First-principles data

Calculations on the Cu-substituted Σ5 (310)[001] STGB (Al site) of CsCl-type NiAl (solute concentration per unit boundary area: 1.29 nm⁻²) with r²SCAN yield a minimum Cu-Al distance of 2.39 Å, a minimum Cu-Ni distance of 2.46 Å and an expansion normal to the boundary relative to the clean boundary of -0.03 Å.